First-principles data

We ran DFT (r2SCAN) on monoclinic ZrNbO₃N (P2₁) and found that its shear modulus μ is 103 GPa and its Young's modulus of elasticity is 266 GPa.
We ran hybrid DFT (HSE06) on monoclinic C₁₅H₇N₅Se (P2₁) and found that its calculated bandgap energy is 1.06 eV.
When tetragonal TiCo₂Zn (I4/mmm) is calculated with DFT (r2SCAN), the magnetic moment per atom is 0.00 μB/atom.
We ran DFT (r2SCAN) on Sr7Ru8O24 (P4/mmm) (remark: the magnetic order is undecided) and found that its highest magnetic moment on any atom is 1.20 μB, its magnetic polarization J is 0.44 T and its absolute spin polarisation at the Fermi level is 100 %.
We ran DFT (r2SCAN) on a (312̄) slab of monoclinic Ti₄ON₄ (Cm) and found that its surface formation energy is 1.32 J/m².
We ran DFT (r2SCAN) on monoclinic AlBO₃ (Cc) and found that its shear modulus μ is 158 GPa and its Young's modulus of elasticity is 388 GPa.
We ran r2SCAN+U on triclinic ZnNbF₆ (P1̄) and found that its V/N is 13.2 Å³/atom.
We ran DFT (r2SCAN) on orthorhombic Sr₅GeAs₂ (Pnma) and found that its calculated bandgap energy is 0.33 eV.